First-principles data

We ran PET-OMat-S (machine-learned potential) on Fe$_3$PtNi$_2$ [C2/m] and found that its mean atomic volume is 12.2 Å³/atom.